Calculated properties

formula & space group & method & remark & energy relative to the composition-weighted average of In2Ga3P3Se3 and In2Ga3P3Te3 in their Pmm2 forms [meV/atom] \\
\hline
Ga3In2P3SeTe2 & Pmm2, #25 & HSE & doubtful: it includes the strain energy of another functional's geometry & 8.261 \\